DFT results

[PBE] LiSrGdTe3 in Cmcm: density ρ = 5.56 g/cm³, energy above the convex hull of competing phases = 18 meV per atom, cohesive energy = 3.80 eV per atom